DFT results

With r²SCAN, we obtain for the (0001) surface of Ag6CoF12 (R-3) (ending in 3 F over 3 F and 3 Ag) a specific surface energy of 0.22 J/m2. Calculations on Nb3B4 (011) (Immm, #71) (terminated by half a plane of Nb over Nb and B) with r²SCAN yield a work function Φ of 3.74 eV. When Nb3B4 (Immm) is measured, the work function is 3.88 eV (extrapolated to 0 K from linear high-temperature dependence). Calculations on NiCsCl3 (10-10) (P63/mmc, #194) (terminated by Cs over Cl, from the bulk band edges) with r2SCAN+U+rVV10 yield an ionisation energy of 6.13 eV. With r2SCAN+rVV10, we obtain for InNaGeS3 (P21/m, #11) an exfoliation energy (E_exf) of 30.0 meV Å⁻², an exfoliation energy of 63 meV/atom, a monolayer IP of 5.81 eV and an electron affinity of the monolayer of 3.52 eV. With r²SCAN, we obtain for Pd3K2S4 (001) (Fddd, #70) (terminated by K over 2 S, from the bulk band edges) an electron affinity (EA) of 2.62 eV. Calculations on Mn2BaSi2O7 (001) (C2/c, #15) (terminated by MnO over O) with r2SCAN+U yield an out-of-plane displacement of outer oxygen atoms (positive away from the slab centre) of 0.05 Å and an out-of-plane displacement of outer manganese atoms (positive away from the slab centre) of -0.22 Å. Calculations on a random substitutional alloy of Ti0.875Ir0.125O2 (Pbca, #61) with r²SCAN yield a V/N of 10.8 Å³ per atom. Calculations on the (001) surface of La15GdO24 (C2) (ending in LaO3 over 2 La, from the bulk band edges) with HSE yield an ionisation energy of 5.09 eV. Calculations on a neutral vacant Ni site (VNi) in Ni5Hf (F-43m, #216) (lattice site 16e, (x, y, z) = (0.62, 0.62, 0.62), at the Ni-rich chemical potential) with r²SCAN yield an unrelaxed defect formation energy of 1.70 eV and a change in net magnetic moment of 0.0 Bohr magnetons. Calculations on H vacancy in CaB12H12 (C2/c) (site 8f at 0.23 0.46 0.4) with HSE (remark: further charges may be stable) yield a transition level ε(+/0) measured from the VBM of 2.64 eV, a transition level ε(+/0) measured down from the CBM of 3.74 eV, a transition level ε(0/-) measured from the VBM of 4.93 eV and a transition level ε(0/-) measured down from the CBM of 1.45 eV. Calculations on CoW2B2 (011) (Immm, #71) (terminated by half a plane of Co over WB) with r²SCAN yield a specific surface energy of 3.98 J/m2. With r2SCAN+rVV10, we obtain for a random substitutional alloy of GeSnTe (75.6% Ge) (Fm-3m, #225) (remark: The cell didn't keep the structure that is given, since the atoms of one kind of site moved 0.16 Å together, so its values are those of a distorted form) an energy of mixing of -4.0 meV/atom, an enthalpic interaction parameter of -0.043 eV per shared site, a ρ of 6.17 g/cm^3 and an excess volume relative to Vegard's law of 3.6 %.